## CsZnInBr2Cl4 (C2)
DFT-HSE06 results
ρ: 3.341 g/cm^3
mean nearest-neighbor separation: 2.628 angstrom
length of lattice vector a: 6.764 angstrom
cell length b: 11.32 angstrom
unit-cell parameter c: 8.004 angstrom
β (conventional cell): 94.15 °